{"formula": "gaseous MoCl2(OMe)", "case": "name: dichloro(methoxo)molybdenum", "xc": "ωB97M-V//ωB97X-D3(BJ)", "positive-ion energy change on relaxing from the neutral's geometry [eV]": -0.73, "energy of the optimised anion relative to the vertically formed anion [eV]": -0.57}
{"formula": "polar orthorhombic (Pca21) ZrO2 with Nd on 6.25% of the cation sites and compensating vacancies on 1.56% of the O sites", "case": "σ = 0, single SQS configuration, Zr30Nd2O63", "xc": "DFT (PBEsol)", "remark": "not checked against measurements", "average ion-clamped dielectric constant ε∞": 5.45}
{"formula": "amorphous InGaZnO4 with a low mass density of 4.75 g cm⁻³", "case": "O atom (bonded to 1 Ga and 3 Zn at 1.86 to 2.05 Å), non-defective cell, melt-quench realization 2", "xc": "r2SCAN with semicore states", "remark": "such values missed their lab check; a learned potential made the glass", "¹⁷O QCC (C_Q) [MHz]": 1.71}
{"formula": "reaction Zr(SiH3)Cl3(g) + e⁻ → ZrCl3(g) + SiH3⁺(g) + 2e⁻", "xc": "CCSD(T)//ωB97X-D3(BJ)", "remark": "not checked against measurements", "minimum energy thermochemically required for the reaction at 0 K [eV]": 10.46}
{"formula": "neutral Tc atom interacting with a neutral In atom in vacuum", "case": "lowest-lying state found, measured from the free-atom dissociation limit", "xc": "scalar-relativistic Hartree-Fock", "remark": "not checked against measurements", "interatomic potential at 0.35 Å [eV]": 8354.8, "interatomic potential at 0.4 Å [eV]": 5727.6, "interatomic potential at 0.45 Å [eV]": 4099.4, "interatomic potential at 0.5 Å [eV]": 3038.5, "interatomic potential at 0.6 Å [eV]": 1746.9, "interatomic potential at 0.7 Å [eV]": 1014.3}
{"formula": "t-HfO2:Mg (P42/nmc) with 6.25% Mg on the cation sublattice and 3.12% charge-compensating V_O on the O sublattice", "case": "0% biaxial strain relative to the polar phase's (111) plane, lowest-energy orientation for this phase, one Hf30Mg2O62 SQS cell", "xc": "r2SCAN+rVV10", "remark": "not checked against measurements; the tetragonal cell is distorted, and is tetragonal only on average", "pseudocubic lattice parameter, shortest axis [Å]": 5.043, "length of the middle pseudocubic axis [Å]": 5.071, "largest pseudocubic lattice parameter [Å]": 5.121}
{"formula": "clean Si0.5Ge0.5(001)-2×1", "case": "band of the Si-H stretch of SiH bonded to two Ge and Si (one mode per cell) at the reacting site after the step SiH2Cl2(g) → SiHCl2* + H* (at the two atoms of one dimer (bare Si and bare Si)), A_cell = 2.5 nm²", "xc": "DFT (PBEsol)", "remark": "not checked against measurements; the product may have lower forms; rough, from few k-points", "infrared intensity per cell, sum of the two in-plane polarizations [km/mol]": 10}
{"formula": "electron-impact fragmentation of SiHFClBr gas into the cation SiHFBr⁺ and the atomic anion Cl⁻", "xc": "CCSD(T)//ωB97X-D3(BJ)", "remark": "not checked against measurements", "minimum energy thermochemically required for the reaction at 0 K [eV]": 9.19}
{"formula": "clean Ru(0001) surface", "case": "reaction HfCp(NMe2)3 → Hf(C5H5)(NMe2)2* + NMe2* (HfCp(NMe2)3 = (cyclopentadienyl)tris(dimethylamido)hafnium) at a full inhibitor layer of (dimethylamino)trimethylsilane (bound by SiMe3(NMe2) → SiC5H14N* + ½ H2; 1.9 per nm²), lateral cell area 1.57 nm², under 10 Pa of gas", "xc": "transition-state theory on r2SCAN+rVV10", "remark": "not checked against measurements; from a constrained structure, not a true saddle; the inhibitors move aside, over an unknown barrier; the product can fall back, so it assumes a further step that takes 1 s; with estimated vibrations", "log10 of the site-normalised net rate (s⁻¹) at 150 °C, parallel reactions not considered": -28.2, "log10 of the site-normalised net rate (s⁻¹) at 250 °C, parallel reactions not considered": -26.8, "log10 of the site-normalised net rate (s⁻¹) at 350 °C, parallel reactions not considered": -25.7}
{"formula": "AlH(CH3)F(ads) on RuAl(100) with Al termination", "xc": "rev-vdW-DF2", "remark": "this method missed its lab check", "energy of adsorption (negative = exothermic) [eV]": -2.35, "formation energy ΔEf with respect to solid aluminum and gaseous CH4, HF and H2 [eV]": -2.63}
{"formula": "t-phase Hf0.5Zr0.5O2 (space group P42/nmc) with 12.5 cation% Lu and 12.5 cation% Ta", "case": "σ = 0, single SQS configuration, Hf12Zr12Lu4Ta4O64", "xc": "HSE06 on r2SCAN+rVV10 geometries", "remark": "not checked against measurements", "highest occupied level relative to that of the polar Pca2_1 phase, aligned at the anions [eV]": -0.09, "anion-aligned conduction band edge, with the polar Pca21 phase's conduction band edge as zero [eV]": 0.10}
{"formula": "a-Al2O3 slab with 7.2 surface OH per nm²", "case": "ethanethiol adsorbed, slab cell with a surface area of 1.11 nm²", "xc": "r2SCAN+rVV10", "remark": "not checked against measurements; one patch of a glass that a learned potential made; the slab has a lower form", "molecular ΔE_ads (negative for binding) [eV]": -0.85}
{"formula": "slab model of the orthorhombic Pca21 HfO2 (011) surface (free-standing, 8 cation layers)", "case": "polar c axis, OH⁻ groups added to the positive face and H⁺ ions to the negative face, 2 of each per 37 Å² surface cell", "xc": "r2SCAN+rVV10", "remark": "not checked against measurements; includes the effect of the field from its faces' net charge; it may have no barrier to the lower form; only metastable", "half the slab's total excess 2D stress along the 5.22 Å lattice vector (tensile positive) [N/m]": -1.88, "excess in-plane normal force per unit width per face perpendicular to the 5.22 Å cell edge (positive in tension) [N/m]": 4.12, "magnitude of the excess stress σxy per face (x along the 5.22 Å cell edge) [N/m]": 0.17}
{"formula": "gaseous CF3CH=CHF", "case": "name: (E)-1,3,3,3-tetrafluoropropene", "xc": "ωB97M-V//ωB97X-D3(BJ)", "vertical ionisation energy (VIE) [eV]": 11.13, "IP_ad [eV]": 10.68}
{"formula": "fcc Rh asymmetric Σ75 grain boundary (3 -4 0)/(2 -11 10) (52.2°) with interstitial O", "case": "ML-potential energy ranking 84 of 164 (1 = lowest energy), solute loading 0.92 atoms per nm²", "xc": "r2SCAN meta-GGA", "shortest O-Rh contact [Å]": 1.94, "Q_Bader of solute O [e]": -0.88, "oxygen solute atomic volume from Voronoi tessellation [Å³]": 10.9}
{"formula": "N-covered Ge(100) at 12.5 N atoms/nm², starting from the clean p(2×2) buckled-dimer surface", "case": "reaction 1/2 N2(g) → N(surface), A = 1.28 nm² per surface cell", "xc": "rev-vdW-DF2//r2SCAN+rVV10", "remark": "r2SCAN+rVV10 missed its lab check on metals; a rebuilt layer, which a real surface needn't reach", "cumulative average reaction energy up to this coverage, starting from zero [eV]": 0.11, "mean ΔE_rxn from 9.4 nm⁻² up to this coverage [eV]": -0.07}